G0W0 with spin-orbit coupling run on Al3 As4 Ga1 (space group P-43m) finished: calculated band-gap energy = 2.08 eV; vs experiment: Ga0.25Al0.75As (alloy, F-43m): band gap = 2.0 eV (300 K, indirect, Schottky barrier photoresponse)
r2SCAN+rVV10 run on Ag2 Ge1 Te4 Zn1 (space group I-4) finished: volume per atom = 30.0 Å³ per atom
r²SCAN run on Ag2 Al1 In1 Te4 (space group I-4) finished: formation energy from the elements = -0.41 eV per atom
DD-r2SCANH with spin-orbit coupling run on Cd1 Se3 Zn2 (space group Cc) finished: lowest direct band-to-band transition energy minus band gap in DD-r2SCANH = 0.00 eV
r²SCAN run on C4 Ni1 Ti6 (space group Cmcm) finished: shear modulus G = 137 GPa, Young's modulus = 336 GPa
r2SCAN+rVV10 run on As1 Cu1 Te1 (space group Pnma) finished: crystal elongation from the Wulff construction = 1.02, ECS flatness = 1.03, area-weighted mean surface energy from the Wulff construction = 0.533 J/m^2, formation energy E_f of 5 nm NPs = 0.055 eV per atom, equilibrium morphology sphericity = 0.94
r²SCAN run on O48 Sc1 Sr16 Ta8 Y7 (space group I4/m) finished: net magnetization = 0.00 μB per atom
HSE run on Bi1 O1 S2 Sm1 (space group P4/nmm) (remark: 4f levels left out) finished: calculated minimum direct band gap = 1.15 eV